First-principles data

formula & symmetry & system & functional & remark & result & measured \\
\hline
W₅Ta₃ & Im3̄m, cubic & neutral W vacancy (VW) (next to 6 Ta and 2 W), 32-site supercell, μ_W at the W-rich limit & hybrid DFT (HSE06) & doubtful: it includes the strain energy of another functional's geometry & defect formation enthalpy ΔH_f 3.98 eV & - \\
Ni₂HfB₂ & I4/mmm, tetragonal & neutral Ni vacancy (VNi), 25-atom host supercell & DFT (PBEsol) & - & N(E) within ~0.4 eV of E_F 0.548 states/eV per atom & - \\
Ga₃Ni₄Ge & R3, rhombohedral & neutral Ge vacancy (VGe), 32-atom host supercell & DFT (LDA) & - & N(E) within ~0.4 eV of E_F 0.417 states/eV per atom & - \\
CuMnTe2 & P-4m2 & neutral Mn-on-Te antisite, 32-atom cell & DFT (LDA) & - & N(E) within ~0.4 eV of E_F 0.452 states/eV per atom; spin polarisation near the Fermi level 61.97 %; total spin moment m_s of the cell 39.01 μB; maximum spin magnetic moment on a single atom 4.603 μB & - \\
Al₄InP₄As & R3m, rhombohedral & - & HLE16 & doubtful & effective mass of electrons 0.49 m_e & - \\
Cu₄ScLa & Cmmm, orthorhombic & Fe-for-Cu substitution (FeCu), substituted fraction x = 1/16 & HSE12s & - & N(E) within ~0.4 eV of E_F 0.577 states/eV per atom; spin polarisation near the Fermi level -2.77 %; total spin moment m_s of the cell 2.661 μB; maximum spin magnetic moment on a single atom 3.187 μB & - \\
InAgMgSe₃ & Cm, monoclinic & - & DFT (PBEsol) & - & bulk modulus B 51 GPa & - \\
CaAs₂ & Pnma, orthorhombic & (010)-oriented surface, film thickness 3.8 Å & DFT (r2SCAN) & - & computed minimum direct band gap 0.656 eV & - \\
Au4CuGa & Cmmm & (010) surface, 10.9 Å film & r2SCAN+rVV10 & - & N(E) within ~0.2 eV of E_F 0.315 states/eV per atom & - \\
NbGe₂ & P6₄22, hexagonal & - & PET-MAD-S 1.6 (machine-learned potential) & without LO-TO splitting & highest Γ-point phonon frequency 253 cm^-1 & - \\
niggliite (SnPt) & - & Cu-for-Sn substitution (CuSn), substituted fraction x = 1/16 & DFT (PBEsol) & - & N(E) within ~0.4 eV of E_F 0.367 states/eV per atom & - \\
Sc₂Se₃ & R3̄m, rhombohedral & Br-for-Se substitution (BrSe) (6-fold site), substituted fraction x = 1/21 & r2SCAN+D3(BJ) & - & substitution energy 1.04 eV & - \\
RhNbBaAs₂ & I4̄m2, tetragonal & - & DFT (PBEsol) & - & N(E) within ~0.2 eV of E_F 0.776 states/eV per atom; modulus of rigidity (Hill average) 22.43 GPa; Hill-averaged Young's modulus 61.33 GPa; single-crystal elastic constant C11 108.0 GPa; single-crystal elastic constant C12 81.75 GPa; single-crystal elastic constant C13 59.61 GPa & - \\
Zn₂CdMgSe₄ & Cm, monoclinic & (010)-oriented surface, film thickness 4.1 Å & hybrid DFT (HSE06) & - & mean nearest-neighbour (NN) spacing 2.425 Å; slab thickness d between the centres of the outermost atoms 2.701 Å; shortest interatomic distance 2.374 Å & - \\
Zr2B & R3m & (11-20) surface, 9.5 Å film & vdW-DF3-opt1 & doubtful: the cells may differ in a second way, such as a distortion that only some of them made, so their differences needn't come from the stated change & workfunction 3.47 eV & - \\
AlInSc₂N₄ & P4mm, tetragonal & Ca-for-Sc substitution (CaSc) (site 2 of 2), substituted fraction x = 1/8 & hybrid DFT (HSE06) & doubtful & total spin moment m_s of the cell 0.500 μB; maximum spin magnetic moment on a single atom 0.146 μB & - \\
SnIn₃AuSb & Pmm2, orthorhombic & Ge-for-Sn substitution (GeSn), substituted fraction x = 1/4 & HISS & - & N(E) within ~0.4 eV of E_F 0.399 states/eV per atom & - \\
Sn₆GaInPt₄Sr₄ & P1, triclinic & - & DFT (PBEsol) & - & N(E) within ~0.4 eV of E_F 0.366 states/eV per atom; energy relative to the composition-weighted average of Sr₂Pt₂InSn₃ and Sr₂Pt₂GaSn₃ in their Cm forms 1.412 meV atom⁻¹ & - \\
GeSiO4 & I41md & neutral Si-on-Ge antisite, 48-atom cell, from the pure elements & MACE-MPA-0 (machine-learned potential) & - & defect formation enthalpy ΔH_f -2.92 eV & - \\
Ni₃Co₁₀Ir & P3m1, trigonal & Cu-for-Ni substitution (CuNi) (site 1 of 3), 16.7% Cu-doped & DFT (PBEsol) & - & length of lattice vector a 2.504 Å; lattice constant c 27.95 Å; ⟨d⟩ from the doped site to its 12 NNs 2.514 Å; change in cell volume per atom 0.276 % & - \\
Ga₂Au₂ScY & - & film with its surfaces parallel to the (112̄0) planes, around 9 angstroms thick, outermost gold swapped out for silver & rev-vdW-DF2 & - & workfunction 4.36 eV & - \\
ZnBaGe₃ & I4mm, tetragonal & (100)-oriented surface, film thickness 4.7 Å & DFT (r2SCAN) & - & surface energy per unit area 0.55 J/m² & - \\
Sc₃AsS₂ & Immm, orthorhombic & neutral S self-interstitial (Sᵢ), 30-atom host supercell & DFT (LDA) & - & N(E) within ~0.4 eV of E_F 0.440 states/eV per atom & - \\
NbK₃Se₂Te₂ & Fmm2, orthorhombic & (110)-oriented surface, film thickness 20.2 Å & hybrid DFT (HSE06) & - & surface energy per unit area 0.16 J/m² & - \\
Al₃CoRhIr & P4mm, tetragonal & - & PBEsol+DMFT & - & highest long-lived on-site d-electron moment in the paramagnetic (PM) phase 0.257 μB; maximum instantaneous local moment of a d shell 1.351 μB; quasiparticle mass enhancement 1.398 & - \\
AuTi₄C₂As & P6̄m2, hexagonal & (112̄0)-oriented surface, film thickness 4.6 Å & hybrid DFT (HSE06) & - & computed E_g 0.00 eV & - \\
Al₂O₃ & P6₃/mmc, hexagonal & (101̄0)-oriented surface, film thickness 7.8 Å & rigid-ion Morse (force field) & - & surface energy per unit area 2.50 J/m² & Al2O3 (phase not stated): mean surface energy 0.905 J/m² (polycrystal) \\
Si3Ge2Sn & Pmm2 & In substituting for Sn (site 1 of 2), 1 in 4 & optB88-vdW & - & computed E_gap (HOMO-LUMO) 0.000 eV & - \\
ZnHgCd₂Se₄ & Amm2, orthorhombic & Al-for-Cd substitution (AlCd), substituted fraction x = 1/8 & r2SCAN+SOC & doubtful: it includes the strain energy of another functional's geometry & substitution energy 0.23 eV & - \\
HfPt2S3Se3 & - & Te substituting for S (site 2 of 3) in a sheet, 1 in 9 & DFT (PBEsol) & - & substitution energy -0.01 eV & - \\
Mo₈Nb₂Hf & C2/m, monoclinic & (001)-oriented surface, film thickness 6.9 Å & DFT (r2SCAN) & - & computed E_g 0.00 eV & - \\
Ag₂GeSTe₂ & Cmc2₁, orthorhombic & (100)-oriented surface, film thickness 6.5 Å & HSEsol & - & computed minimum direct band gap 1.767 eV & - \\